[r²SCAN] perovskite EuMnO3: μ_spin(Eu) = 6.28 μB
[PBE0] LiEuPSe4 (Ama2): μ_spin(Eu) = 6.92 μB